DFT results

Q: What does PBEsol+DMFT give for Mo₅Nb₃ (P4/mmm)?
A: The calculated E_gap is 0.00 eV.

Q: What does optB86b-vdW give for Si (C2/m)?
A: The calculated E_gap is 0.27 eV.
As measured, Si (diamond-type) has a band gap of 1.1 eV (indirect).

Task: estimate the r²SCAN result for BaSr₃SbBr₅ (Imm2) (under biaxial strain of -1.6% in the (010) plane).
Answer: calculated E_gap 1.63 eV

Task: estimate the HISS result for InScTi₂Ag₂ (I4mm).
Answer: calculated E_gap 0.00 eV

Q: What does AM05 give for Zr₂PdSi₂ (Immm)?
A: The calculated E_gap is 0.00 eV.

Q: What does r²SCAN give for VH₄O₂BrCl (Cm) (remark: not the ground state)?
A: The calculated E_gap is 2.04 eV.

Task: estimate the HSE06 result for YAlB (Cmcm) (on the lattice of YAlC).
Answer: calculated E_gap 0.00 eV

Q: What does optB88-vdW give for ordered V₂In₀.₅Ga₀.₅ (C2/m)?
A: The calculated E_gap is 0.00 eV.